DFT results

We ran DFT-r2SCAN on the (010) surface of NiCu4Al2 in Cm (8.9 Å film) and found that its density of states N(E) averaged over approximately E_F ± 0.2 eV is 0.337 states/eV per atom. When ScAuZnAl in F-43m is calculated with DFT-HSE06, the density of states N(E) averaged over approximately E_F ± 0.2 eV is 0.237 states/eV per atom and the Fermi velocity averaged over the Fermi surface is 10.13 10⁵ m/s.